First-principles data

r2SCAN+rVV10 run on bare W(110), reaction Hf(NMe2)4 → Hf(NMe2)3* + NMe2* (dissociative adsorption), 1.13 nm² cell finished: TS bond length of the Hf–N bond that is cleaved = 2.45 Å, lower bound on the imaginary mode frequency at the first-order saddle point = 65 cm-1
r2SCAN+rVV10 run on clean ruthenium (0001) surface, reaction Hf(NMe2)4 → Hf(NMe2)3* + NMe2* (dissociative adsorption), A = 1.01 nm² per surface cell (remark: crowded by its periodic images) finished: TS bond length of the Hf–N bond that is cleaved = 2.57 Å, lower bound on the imaginary mode frequency at the first-order saddle point = 82 cm-1
r2SCAN+rVV10 run on hydroxylated (-111) surface of monoclinic HfO2, bearing 2.3 terminal and 2.3 bridging OH groups per square nanometre, reaction (O)2Hf(C5H5)(NMe2)* + H2O → (O)2Hf(C5H5)(OH)* + HNMe2 (co-reactant's ligand exchange; following O-H* + HfCp(NMe2)3 → O-Hf(C5H5)(NMe2)2* + HNMe2 and then O-H* + O-Hf(C5H5)(NMe2)2* → (O)2Hf(C5H5)(NMe2)* + HNMe2; the grafted Hf is bonded to three O of the surface), A = 1.31 nm² per surface cell finished: transition-state interatomic distance of the Hf–N bond broken in the reaction, larger of two values = 3.13 Å, lower bound on the imaginary mode frequency at the first-order saddle point = 48 cm-1
r2SCAN+rVV10 run on monolayer h-BN, reaction HfCl4 → HfCl3* + Cl* (dissociative adsorption), in-plane supercell area of 1.35 nm² (remark: the saddle may be that of another motion) finished: TS bond length of the new Hf-N bond = 2.43 Å, TS bond length of the new Cl-B bond = 2.01 Å, TS bond length of the scissile Hf-Cl bond = 4.32 Å